Simulation summary

1. intermetallic In2CuAu3Sn3 (P3m1): r²SCAN+SOC density of states within about 0.4 eV of the Fermi energy 0.332 states/eV per atom
2. Cu2Co8Ni (C2/m): HSE03 density of states within about 0.4 eV of the Fermi energy 0.374 states/eV per atom, near-EF spin polarization -42.22 %, largest on-site spin moment 2.109 μ_B
3. MoP2 (Cmc21), In substituting for Mo, 1 in 12: optB88-vdW density of states within about 0.4 eV of the Fermi energy 0.262 states/eV per atom
4. Rh2Sb (rhodium antimonide) (Pnma): OFR2 density of states within about 0.4 eV of the Fermi energy 0.661 states/eV per atom
5. Hf3Zr3TiN8 (hafnium zirconium titanium nitride) (R-3m): r²SCAN (remark: doubtful) density of states within about 0.4 eV of the Fermi energy 0.212 states/eV per atom
6. D03 Cu3Al, Ag(Cu) (next to 8 Cu), 1 in 24: HSE density of states within about 0.4 eV of the Fermi energy 0.228 states/eV per atom
7. KNaCd2Sb2 (potassium sodium cadmium antimonide) (P-3m1): GGA-PBEsol density of states within about 0.4 eV of the Fermi energy 0.117 states/eV per atom
8. intermetallic CaLa2Cu3 (P4/mmm): GGA-PBEsol density of states within about 0.4 eV of the Fermi energy 0.855 states/eV per atom
9. La3Zn2Sn2 (Immm), neutral Zn vacancy, 35-atom cell: r²SCAN density of states within about 0.4 eV of the Fermi energy 0.784 states/eV per atom
10. MoGeSi (P4/nmm), neutral Ge-on-Si antisite, 24-atom cell: rSCAN density of states within about 0.4 eV of the Fermi energy 0.128 states/eV per atom
11. Cu6AsPS4Se4 (Amm2): r²SCAN density of states within about 0.4 eV of the Fermi energy 0.173 states/eV per atom, enthalpy of mixing ΔH_mix from the Fmm2 end members Cu3AsS2Se2 and Cu3PS2Se2 3.148 meV/atom
12. AgCu4 (C2/m), Fe substituting for Cu, 1 in 24: HSE density of states within about 0.4 eV of the Fermi energy 0.226 states/eV per atom, near-EF spin polarization -7.10 %, total spin magnetic moment of the cell 3.451 μ_B, largest on-site spin moment 3.468 μ_B